DFT results

compound	symmetry	case	method	remark	result
monoclinic ordered In₀.₁₂₅Al₀.₈₇₅N	Cm, #8	strontium-on-indium substitution (SrIn), ordered phase of the alloy	HSE06 hybrid DFT	this charge state isn't settled	shortest Sr–N bond length, q = +2 2.27 Å; magnitude of the Sr displacement from its lattice site for defect charge +2 0.18 Å
GaAl7N8	Cm	Sr on Ga's site, an ordered alloy	r2SCAN meta-GGA	-	shortest Sr–N bond length, q = 0 2.26 Å; magnitude of the Sr displacement from its lattice site for defect charge 0 0.17 Å; shortest Sr–N bond length, q = -1 2.30 Å; magnitude of the Sr displacement from its lattice site for defect charge -1 0.02 Å